First-principles data

compound  system  functional  remark  workfunction [eV]
WReSeS3  sheet, +1% uniaxial strain along a shortest lattice vector  LDA  doubtful  4.3